Calculated properties

We ran DFT-r2SCAN on rs-AlN with 4.17 cation% Li and 8.33 cation% Hf (unstressed, disorder represented by a single Al42Hf4Li2N48 quasirandom cell) (remark: the same calculation in r2SCAN+rVV10 missed its lab check) and found that its energy relative to the wurtzite-type (B4) structure is 275.7 meV per formula unit.
When a Cl atom (bonded to Si) of intact adsorbed SiCl4 on clean W(110) (at a coverage of 0.88/nm²) is calculated with r2SCAN on r2SCAN+rVV10 geometries (remark: at best metastable, as a reacted form is lower; a charge-transfer final state, so the main line may lie higher), the Bader charge on Cl in the core-hole state, including the charge of the hole is -0.10 e and the adsorbate Bader electron gain in the core-hole state (overstates charge transfer) is 0.81.
We ran DFT-r2SCAN on an H on metal at an O vacancy holding one H (charge -1; with two electrons trapped on metals) in amorphous InGaZnO4 (cooled at 3 K/ps) (remark: such values missed their lab check, which had only other elements; a learned potential made the glass; some sites may ionize in a larger cell; some sites include a lasting rearrangement of the glass; most sites are probably less stable than at charge +1) and found that its absolute ²H quadrupole coupling constant C_Q, averaged over 29 sites is 0.062 MHz, its magnitude of the ²H NQCC C_Q, lowest of 29 sites is 0.030 MHz, its maximum magnitude of the ²H quadrupolar coupling constant C_Q over 29 sites is 0.101 MHz, its 1σ spread in the magnitude of C_Q(²H) across 29 sites is 0.017 MHz, its magnitude of the ²H quadrupole coupling constant C_Q (e²qQ/h), mean of 4 sites bonded to 1 Ga is 0.085 MHz and its ⟨abs(C_Q)⟩ of ²H over 5 sites bonded to 1 Ga and 1 Zn is 0.076 MHz.
We ran CCSD(T)//ωB97X-D3(BJ) on the gas-phase ion-pair formation e⁻ + InMe2(tBu) → InMe(tBu)⁺ + CH3⁻ + e⁻ (remark: not checked against measurements) and found that its reaction threshold energy from thermochemistry at 0 K is 8.27 eV.
We ran DD-PBE0 on HSE06 geometries on the (C_O–In_Hf) defect complex in m-HfO2 (charge 0, spin 1/2, on the O site with 3 Hf at a mean 2.08 Å, about C1 symmetry, nucleus: C with 1 O at 1.45 Å, 1 In at 2.10 Å and 1 Hf at 2.24 Å, part of the defect and with the most spin) and found that its A_iso(¹³C) is 98.0 MHz, its b(¹³C) (where A∥ = a + 2b) is 67.4 MHz and its site spin magnetisation (Voronoi-cell integration) is 0.750 electrons.
We ran PBE0-D3(BJ)//ωB97X-D3(BJ) on an intermediate of the gas-phase protolysis Pt(MeCp)(CH3)2I + HI → Pt(MeCp)(CH3)I2 + CH4 (S = 0, reacting bonds present: only the original Pt-C and the newly formed H-C) (remark: not checked against measurements) and found that its enthalpy minus the summed enthalpies of the isolated reactants, all at 298 K is 79.0 kJ/mol.
When the reaction Rh(hfac)(CO)2(g) + 5/2 H2(g) + 5 O2(g) → Rh(s) + 7 CO2(g) + 6 HF(g) (hfac: hexafluoroacetylacetonate) is calculated with rev-vdW-DF2 (remark: this method missed its lab check, putting depositions too far uphill), the electronic energy of reaction is -24.46 eV, the reaction free energy at 200 °C with each gas at 1 bar is -27.19 eV, the reaction free energy at 300 °C with each gas at 1 bar is -27.83 eV and the reaction free energy at 400 °C with each gas at 1 bar is -28.46 eV.
We ran r2SCAN+rVV10//rev-vdW-DF2 on SiH(CH3)3 adsorbed on Mo(110) precovered with 2.9 (CH3)3CN per nm² (1.75 nm² cell) (remark: the same calculation in rev-vdW-DF2 missed its lab check on clean surfaces) and found that its energy of adsorption (negative = exothermic) is -0.42 eV.
When a Ga atom (bonded to 4 N at 1.84 to 1.96 Å; 1.8 Å from the defect's centre; 1.5 Å into the GaN from the interface at the N face (000-1) of GaN) at an N dangling bond (backed by three Ga) (charge -1; 0.9 Å into the GaN from the interface at the N face (000-1) of GaN) in a stack of Si3N4/GaN (polar faces) is calculated with PBEsol ΔSCF on HSE06 geometries (remark: atoms' shifts narrowly missed their lab check; one small model of the interface), the Ga 2p binding energy shift referenced to the average in the interior of defect-free GaN is -0.53 eV, the gallium 2p chemical shift excluding final-state screening, referred to the average photoemission line inside the GaN without the defect is -0.52 eV and the ΔEB(Ga 2p), final-state component, referred to the average line inside the GaN in the defect-free structure is -0.01 eV.
When the point defect Pt_Al in wurtzite AlN (charge -2, spin 1/2, about C1 symmetry, nucleus: Al with 4 N at 1.82 to 1.90 Å, 3.02 Å from the atom with the most spin) is calculated with r2SCAN on HSE06 geometries, the quadrupole coupling constant CQ(²⁷Al) is -4.78 MHz and the site spin magnetisation (Voronoi-cell integration) is 0.010 electrons.
We ran r2SCAN+rVV10 on γ-polytype InSe (R3m) where Cd occupies 2% of the In sites, dopant density 3.4 × 10²⁰ cm⁻³ (bulk layered crystal, periodic array of neutral dopants, site beside 3 Se and 1 In (in its layer's upper half, along z), at the undoped r2SCAN+rVV10 lattice, site symmetry 3m) (remark: not checked against measurements; another form is close in energy, and other methods may prefer it) and found that its mean nearest-neighbour distance of cadmium is 2.689 angstrom, its smallest first-neighbour distance around cadmium is 2.670 angstrom, its d_max(Cd–NN) is 2.748 angstrom, its deviation of the cadmium position from the ideal site is 0.08 angstrom, its average first-shell distance around the replaced atom in the undoped lattice is 2.680 angstrom and its average relative change in lattice parameter for an unconstrained cell is -0.119 %.
We ran rev-vdW-DF2 on SiCl2N(CH3)2_ads → N(CH3)2_ads + SiCl2_ads on ScSi(010) (Sc/Si-term., c < a < b) (remark: not checked against measurements) and found that its reaction energy for separately adsorbed reactants and products is -0.18 eV.
We ran r2SCAN+rVV10 on the Pt_2 cluster on a 1T-PtSe2 monolayer (remark: this method missed its lab check; reactions weren't searched for, so a lower one may exist) and found that its energy of the configuration with broken surface bonds relative to the lowest-energy intact one is -0.33 eV.
When an ordered monolayer of the phosphonic acid C10H6F17O3P (R-PO(OH)2 → RPO3H* + ½ H2, R = 1H,1H,2H,2H-perfluorodecyl) on bare Cu(110) (3.19 molecules per nm², 2 per cell) is calculated with rev-vdW-DF2 (remark: not checked against measurements; a thicker slab binds a little more weakly), the per-molecule reaction energy ΔEr (from the uncoated surface and gaseous reactant, ΔEr < 0 favorable) is -2.54 eV and the grafting energy per unit area from the vapour onto the ungrafted surface (negative = favourable) is -8.1 eV/nm².
When the (C_S–Cl_S) defect complex in 2H-MoS2 (2H polytype, at the measured lattice, charge +1, C3v symmetry, local vibrational mode: the highest of 2) is calculated with DFT-HSE06, the ν_harm is 657 1/cm.
We ran DFT-r2SCAN on a Zn atom (bonded to 4 O; 3.37 Å from the defect) at an O vacancy holding one H (charge -1; as H on metal; the missing O was bonded to 3 In and 1 Zn; nearest metals Zn at 1.8 Å, In at 1.9 Å, Zn at 2.0 Å, In at 2.8 Å and In at 3.7 Å) in amorphous In-Zn oxide (In:Zn = 1:3) (remark: not checked against measurements; a learned potential made the glass; it may ionize in a larger cell; metals trap two of the electrons, and in HSE06 such forms are almost never as stable as charge +1; includes a lasting rearrangement of the glass; without the cell's charged background, about 0.2 eV higher per unit of positive charge; with the core hole its sign may differ) and found that its initial-state Zn 1s core-level binding energy shift relative to the Zn average in the defect-free film is -0.05 eV and its initial-state zinc 1s core-electron binding energy minus that of the same atom without the defect is -0.25 eV.
When Sc-doped antipolar orthorhombic Pbca Hf0.5Zr0.5O2 with 12.5% Sc on the cation sites and 3.12% charge-compensating O vacancies on the O sites (polar-phase (111) in-plane lattice, ε∥ = -2%, this phase in its lowest-energy epitaxial orientation, single quasirandom Hf14Zr14Sc4O62 supercell) is calculated with HSE06 on r2SCAN+rVV10 geometries (remark: not checked against measurements; the polar phase is strongly distorted), the offset of the highest occupied level from that of the polar Pca2_1 film, aligned at the anions is -0.15 eV and the lowest unoccupied level relative to that of the polar Pca21 film, aligned at the anions is -0.26 eV.
When a bilayer of PtSSe (Se-Pt-S from the bottom) on H-MoTe2 sliding from AbA BaC to AbA CbA stacking (site letters run upward, cations lowercase and anions uppercase, layers constrained to equal in-plane lattice constants) is calculated with rev-vdW-DF2 (remark: not checked against measurements; sensitive to the choice of valence shells), the interlayer binding energy (BE) for the stacking sequence AbA BaC is 21.09 meV Å⁻², the E_barrier for sliding from AbA BaC is 29.79 meV per unit cell, the energy barrier per unit area for sliding out of AbA BaC stacking is 2.695 meV Å⁻², the sliding barrier (out of AbA CbA stacking) is 8.31 meV per unit cell and the maximum interlayer shear stress τ_max (from AbA BaC stacking) is 537 MPa.
When the reaction Co(iPr-dad)2* → Co(CH3CH(CH3)NCHCNCH(CH3)CH3)(iPr-dad)* + H* on Co/Si-terminated CoSi(100) precovered with 0.6 iPr-dad per nm² (1.56 nm² cell, iPr-dad: 1,4-diisopropyl-1,4-diazabutadiene) is calculated with harmonic transition-state theory on rev-vdW-DF2 (remark: this method missed its lab check on clean surfaces' barriers; may be too fast, as any rise to the separated fragments isn't counted), the log10 of the forward rate constant in s⁻¹ at 200 °C is 8.6, the log10 of the forward rate constant in s⁻¹ at 300 °C is 9.4 and the log10 of the forward rate constant in s⁻¹ at 400 °C is 10.0.
We ran rev-vdW-DF2 on the band of the C-C stretch of CH3 bonded to C (one mode per cell) at the reacting site before the step Et* → CH2=CH2* + H* (earlier: Et is adsorbed alone) on clean Ru(0001) (simulation cell of 1.0 nm²) (remark: not checked against measurements) and found that its surface-normal component of the infrared intensity per cell is 1.3 km/mol.
When a-In-Ga-Zn-O (In:Ga:Zn = 1:1:4) containing an O_i defect (site hosting a peroxo group at defect charge 0, one O having Zn and In neighbors at 2.00 and 2.20 Å respectively, its partner two Zn at 1.97 and 1.99 Å) is calculated with HSE06 (relaxed in HSE06) (remark: a learned potential made the glass; not checked against measurements, and a related check on crystals missed; one site in one model; includes a lasting rearrangement of the glass; a lower form of another sort isn't counted), the effective electron–electron correlation energy U is -0.67 eV.
We ran r2SCAN+rVV10 on the ligand transfer F* + TiCl4 → Cl* + TiFCl3, which hands Cl to the added Al atom (originally bonded to 5 F; already with 2 Cl in place of as many F) on α-AlF3(01-12) with an added AlF3 monomer (cell area 1.92 nm²) (remark: other bonds change too) and found that its ZPE correction to Ea (from the adsorbed state) is -0.01 eV and its zero-point energy correction to the transition-state energy, relative to the separated reactants is 0.03 eV.
We ran r2SCAN+rVV10 on the band of the Hf-O stretch of O bonded to Hf and three La (mixed with the La-O stretch of O bonded to Hf and three La; one mode per cell) at the reacting site after the step O-H* + HfCl4 → O-HfCl3* + HCl on hydroxylated hexagonal La2O3(0001) with 10.0 × 10¹⁴ OH per cm² (simulation cell of 1.2 nm²) (remark: such values missed their lab check in r2SCAN+rVV10; one of several forms of this termination; the product may have lower forms) and found that its ν̃_harm is 652 1/cm and its harmonic frequency of the deuterated isotopologue (D replacing H) is 667 1/cm.
When one impact of a neutral 50 eV Ar atom on Si(100)-(2×1):Cl with one Cl per dimer Si atom (incident at 55° from the normal, on a line that passes 0.91 Å from Cl 1.9 Å above the top and 1.65 Å from Si 1.2 Å below the top, slab at 0 K, depths below the host's highest atom, negative above it) is calculated with r2SCAN molecular dynamics (remark: one trajectory, not a mean), the ΔPE at 25.9 fs is 0.95 eV, the ΔPE at 30.2 fs is 5.26 eV, the ΔPE at 37 fs is 17.17 eV, the ΔPE at 70.9 fs is 13.69 eV, the ΔPE at 131.6 fs is 19.87 eV and the ΔPE at 210.2 fs is 19.57 eV.
When Cl substituting for Sc at the metastable form of the coincidence interface of Al3Sc(111) with N-terminated wurtzite AlN(000-1) (minimum-energy site, areal solute density 1/1.16 nm⁻², commensurate 4:13 surface cells, θ = 13.9°, ε(AlN) = 3.2%, 3.2%) is calculated with DFT-r2SCAN (remark: an idealized interface, with no sites tried inside the AlN; the clean interface may be only metastable), the shortest Cl-Al distance from the solute is 2.48 angstrom, the shortest Cl-Sc distance from the solute is 2.49 angstrom, the shortest Cl-N distance from the solute is 2.95 angstrom, the Bader charge of solute Cl is -0.92 e and the V_Vor(Cl solute) is 21.6 Å^3.
We ran HSE06 (relaxed in HSE06) on missing oxygen atom in amorphous In-Ga oxide with an In-to-Ga atomic ratio of 1:5 (EF = EC, 31 sampled sites capable of trapping electrons) (remark: a learned potential made the glass; not checked against measurements) and found that its percentage of sites whose stable charge state is +2 is 55 % and its percentage of sites whose stable charge state is 0 is 45 %.
When the band of the O-H stretch of hydrogen-bonded OH bonded to Mo (one mode per cell) at the reacting site before the step O-MoCl3(OH)* + H2O → O-MoCl2(OH)2* + HCl (earlier: MoCl5 binds at O-H and loses Cl as HCl, then H2O replaces the grafted group's Cl with OH, releasing HCl) on α-cristobalite SiO2(101) with a single-silanol density of 4.9 nm⁻² (simulation cell of 1.6 nm²) is calculated with r2SCAN+rVV10 (remark: such values missed their lab check in r2SCAN+rVV10; rough for a hydrogen-bonded group), the Morse-corrected vibrational frequency is 2755 1/cm.
When the aqueous conversion of [Au(C10H13N2O8)(OH)]⁻ (distorted square pyramidal, singlet, ligand bound by 2 amine N and 2 carboxyl O, protonated at carboxyl O) to [Au(C10H13N2O8)(OH)]⁻ (square planar, singlet, ligand bound by 2 amine N and 1 carboxyl O, protonated at carboxyl O) (ligand, in any protonation state: ethylenediaminetetraacetate) is calculated with ωB97M-V/SMD//B3LYP-D4 with no outer waters (remark: not checked against measurements), the standard free energy change ΔG° at 25 °C is 6.3 kJ/mol.
When Ni interstitial in a-InGaZnO4 (defect charge +3, EF at mid-gap, mean over cells (lowest-energy site in each)) is calculated with r2SCAN+rVV10 on r2SCAN geometries (remark: not checked against measurements; a learned potential made the glass), the dissolution energy relative to bulk Ni is -1.31 eV and the formation energy with μ_Ni set to the energy of an isolated Ni atom is -6.16 eV.
We ran DFT-HSE06 on the point defect Zn_Y in C-type Y2O3 (charge -2, spin 1/2, on the Y site with 6 O at a mean 2.28 Å, about C1 symmetry, nucleus: O with 1 Zn at 2.01 Å and 3 Y at 2.23 to 2.29 Å, 2.01 Å from the atom with the most spin) (remark: this charge is never the stable one) and found that its ¹⁷O principal hyperfine coupling constant (smallest in magnitude) is -46.8 MHz, its ¹⁷O A-tensor eigenvalue of intermediate magnitude is -47.5 MHz, its largest-magnitude principal value of the ¹⁷O hyperfine tensor is -76.4 MHz and its core-polarisation term of the isotropic ¹⁷O HFCC is 7.31 MHz.
We ran rev-vdW-DF2 on the reaction Mo(CH3C(CH2)(CH3)N)((CH3)3CN)(N(CH3)2)2* → Mo((CH3)3CN)(N(CH3)2)2* + CH3C(CH2)(CH3)N* on Mo/Si-terminated tetragonal MoSi2(110) (remark: the barrier may be too low, as DFT didn't follow the whole path) and found that its dTS(Mo-N), breaking bond is 2.78 angstrom, its magnitude of the imaginary vibrational wavenumber at the saddle point, slab kept rigid is 47 1/cm, its Bader charge on the adsorbate in the transition state (net) is -1.28 e and its zero-point energy contribution to the forward activation barrier is -0.03 eV.
When As on Ga's site near the interface of Al2O3 on In0.5Ga0.5As(110) (5.0 Å into the In0.5Ga0.5As from interface 2, the lower (110) face of In0.5Ga0.5As against Al2O3, at a site bonded to 4 As) is calculated with DFT-HSE06 (remark: one site in one model), the net spin polarization N↑ − N↓ in charge state +2 is 0.00 μ_B, the nearest-neighbor distance of the As atom, to As, charge state +2 is 2.479 angstrom and the IAO partial charge on As (charge state +2) is 0.33 e.